DFT results

LuOs2Si2 in I4/mmm by optB88-vdW → N(E) within ~0.4 eV of EF 0.553 states/eV per atom
LaYZnGa in Imm2 by TM → N(E) within ~0.4 eV of EF 0.754 states/eV per atom
BaPd2Sn in C2/m by r2SCAN → N(E) within ~0.4 eV of EF 0.567 states/eV per atom
Ti4ZrS5Se5 in P3m1 by r2SCAN → N(E) within ~0.4 eV of EF 0.264 states/eV per atom
LaPrPt10 in Immm by HSE06 → N(E) within ~0.4 eV of EF 0.527 states/eV per atom, spin polarization near EF 0.65 %, maximum site-projected spin moment 2.008 Bohr magnetons
Ca2O2Br3 in C2/m by HSE06 → N(E) within ~0.4 eV of EF 0.339 states/eV per atom, frequency of the highest optical mode at Γ in the computed cell 1218 cm⁻¹
Sc6Si2Te3Se in C2 by PBEsol (remark: doubtful: it relaxed to a cell whose proportions differ from the given one's by over 8%) → N(E) within ~0.4 eV of EF 0.394 states/eV per atom, VRH shear modulus G 45.95 GPa, VRH Young's modulus 114.5 GPa, frequency of the highest optical mode at Γ in the computed cell 350.2 cm⁻¹, enthalpy of mixing ΔH_mix from the Immm end members Sc3SiSe2 and Sc3SiTe2 11.47 meV/atom, Poisson's ratio (Voigt–Reuss–Hill average) 0.246
CuCN2 in Cmcm, keeping the NiCN2 lattice by LDA → N(E) within ~0.4 eV of EF 0.538 states/eV per atom